crystal, system, method, r_Nb–N (breaking bond) [angstrom], Mayer bond order (MBO) of the Nb–N bond being broken, r_Al–C (breaking bond) [angstrom], Mayer bond order (MBO) of the Al–C bond being broken, incipient Nb–C bond distance [angstrom], Mayer bond order between the bond-forming Nb and C atoms
transition state of the gas-phase ligand exchange Nb(N(CH3)2)5 + Al(CH3)3 → Nb(N(CH3)2)4(CH3) + Al(N(CH3)2)(CH3)2, on the S = 0 spin surface, ωB97X-D3(BJ), 2.34, 0.38, 2.31, 0.44, 2.38, 0.78